Computed values

According to LAK on r²SCAN geometries, an In atom (neighbours O at 2.07, 2.09, 2.11 and 2.12 Å; nearest metal In at 3.11 Å; 2.48 Å from the defect) at an O vacancy (charge +2; the missing O was bonded to 3 In; nearest metals In at 2.5 Å, In at 2.6 Å, In at 2.9 Å, Ga at 3.1 Å and In at 3.2 Å) in amorphous ternary oxide containing indium and gallium in a mole ratio of 3 to 1 (remark: such values missed their lab check, which had only other elements; a learned potential made the glass; includes a lasting rearrangement of the glass) has an indium-115 quadrupolar coupling C_Q of -238 MHz and an electric-field-gradient (EFG) asymmetry η of 0.72. According to LAK on r²SCAN geometries, an In atom (bonded to 6 O; 3.49 Å from the defect) at an O vacancy holding one H (charge +1; as H on metal; the missing O was bonded to 1 In and 3 Zn; nearest metals In at 1.8 Å, Zn at 2.1 Å, Zn at 2.3 Å, Zn at 3.1 Å and Zn at 3.3 Å) in amorphous In-Zn oxide (In:Zn = 1:1) (remark: such values missed their lab check, which had only other elements; a learned potential made the glass; includes a lasting rearrangement of the glass) has an indium-115 quadrupolar coupling C_Q of 161 MHz. According to HSE06 on r²SCAN geometries, an In atom (bonded to 4 O and 1 H; to 5 O without the defect; 2.02 Å from the defect) at an O vacancy holding two H (charge +2; as one H on metal and a hydroxyl; the missing O was bonded to 2 In and 2 Zn; nearest metals In at 2.1 Å, In at 2.1 Å, Zn at 2.2 Å, Zn at 2.5 Å and Ga at 3.4 Å) in non-crystalline InGaZnO4 formed by cooling at 3 kelvin per picosecond (remark: such values missed their lab check, which had only other elements; a learned potential made the glass) has an indium-115 quadrupolar coupling C_Q of -280 MHz. At the HSE06 on r²SCAN geometries level, an In atom (bonded to 5 O; 2.77 Å from the defect) at interstitial H (charge -1; as a hydroxyl; nearest metals Ga at 2.3 Å, In at 2.6 Å, In at 2.8 Å, In at 2.8 Å and Ga at 3.0 Å) in a-InGaZnO (In:Ga:Zn = 3:1:2) (remark: such values missed their lab check, which had only other elements; a learned potential made the glass; it may ionize in a larger cell; metals trap two of the electrons, and in HSE06 such forms are almost never as stable as charge +1) shows an indium-115 quadrupolar coupling C_Q of 115 MHz. According to HSE06 on r²SCAN geometries, an In atom (bonded to 6 O; 3.97 Å from the defect) at interstitial H (charge -1; as a hydroxyl; nearest metals In at 2.5 Å, In at 2.7 Å, In at 2.8 Å, Ga at 2.8 Å and Ga at 2.9 Å) in a-InGaZnO (In:Ga:Zn = 10:1:1) (remark: such values missed their lab check, which had only other elements; a learned potential made the glass; it may ionize in a larger cell; metals trap two of the electrons, and in HSE06 such forms are almost never as stable as charge +1) has an indium-115 quadrupolar coupling C_Q of -207 MHz. According to DFT (r2SCAN), an In atom (with a share of the trapped electrons; neighbours O at 2.01, 2.16 and 2.19 Å; nearest metal In at 2.74 Å; 4.03 Å from the defect) at interstitial H (charge -1; as a hydroxyl; nearest metals In at 2.6 Å, In at 2.7 Å, In at 2.7 Å, In at 3.0 Å and In at 3.1 Å) in amorphous In-Ga-Zn oxide (In:Ga:Zn = 4:1:1) (remark: such values missed their lab check, which had only other elements; a learned potential made the glass; it may ionize in a larger cell; metals trap two of the electrons, and in HSE06 such forms are almost never as stable as charge +1) has an indium-115 quadrupolar coupling C_Q of -436 MHz and an electric-field-gradient (EFG) asymmetry η of 0.33. At the LAK on r²SCAN geometries level, an In atom (bonded to 5 O; 2.50 Å from the defect) at interstitial H (charge -1; as a hydroxyl; nearest metals In at 2.4 Å, Zn at 2.4 Å, In at 2.5 Å, Ga at 2.6 Å and In at 3.1 Å) in a-InGaZnO (In:Ga:Zn = 3:2:1) (remark: such values missed their lab check, which had only other elements; a learned potential made the glass; metals trap two of the electrons, and in HSE06 such forms are almost never as stable as charge +1) shows an indium-115 quadrupolar coupling C_Q of 101 MHz. According to LAK on r²SCAN geometries, an In atom (bonded to 5 O; 2.66 Å from the defect) at interstitial H (charge -1; as a hydroxyl; nearest metals Ga at 2.6 Å, In at 2.7 Å, Ga at 2.8 Å, Ga at 2.9 Å and Ga at 3.2 Å) in amorphous ternary oxide containing indium and gallium in a mole ratio of 1 to 5 (remark: such values missed their lab check, which had only other elements; a learned potential made the glass; metals trap two of the electrons, and in HSE06 such forms are almost never as stable as charge +1; includes a lasting rearrangement of the glass) has an indium-115 quadrupolar coupling C_Q of -333 MHz. According to LAK on r²SCAN geometries, an In atom (bonded to 5 O at 2.04 to 2.42 Å) in amorphous In-Ga oxide (In:Ga = 1:1) (defect-free, quenched sample 5) (remark: such values missed their lab check, which had only other elements; a learned potential made the glass) has an indium-115 quadrupolar coupling C_Q of -357 MHz. According to HSE06 on r²SCAN geometries, an In atom (bonded to 6 O; 2.99 Å from the defect) at interstitial H (charge +1; as a hydroxyl; nearest metals Zn at 2.3 Å, Zn at 2.4 Å, Zn at 2.5 Å, Zn at 2.6 Å and In at 2.8 Å) in a-InGaZnO (In:Ga:Zn = 1:3:6) (remark: such values missed their lab check, which had only other elements; a learned potential made the glass; includes a lasting rearrangement of the glass) has an indium-115 quadrupolar coupling C_Q of 195 MHz. At the LAK on r²SCAN geometries level, an In atom (bonded to 6 O; 2.68 Å from the defect) at interstitial H (charge -1; as H on metal; nearest metals Ga at 1.5 Å, In at 2.7 Å, Ga at 2.8 Å, Ga at 3.5 Å and Ga at 3.6 Å) in amorphous ternary oxide containing indium and gallium in a mole ratio of 1 to 2 (remark: such values missed their lab check, which had only other elements; a learned potential made the glass; usually not the lowest form at this charge; includes a lasting rearrangement of the glass) shows an indium-115 quadrupolar coupling C_Q of -172 MHz. At the HSE06 on r²SCAN geometries level, an In atom (bonded to 4 O; to 5 O without the defect; 2.14 Å from the defect) at an O vacancy holding one H (charge -1; as H on metal; the missing O was bonded to 2 In and 2 Zn; nearest metals Zn at 1.7 Å, Zn at 2.0 Å, In at 2.1 Å, In at 2.1 Å and In at 3.1 Å) in a-InGaZnO (In:Ga:Zn = 1:1:2) (remark: such values missed their lab check, which had only other elements; a learned potential made the glass; it may ionize in a larger cell; metals trap two of the electrons, and in HSE06 such forms are almost never as stable as charge +1) shows an indium-115 quadrupolar coupling C_Q of -190 MHz.